Simulation summary

[ωB97X-D3(BJ)] the gas-phase abstraction Ta(CH3O)5 + O → Ta(CH3O)4(HCHO) + OH: Hirshfeld charge of Ta in the first product = 0.88 e, new O–H bond length in the second product = 0.98 Å, Mayer bond order (MBO) of the newly formed O–H bond in the second product = 0.99, charge on the oxygen centre in the second product by Hirshfeld partitioning = -0.17 e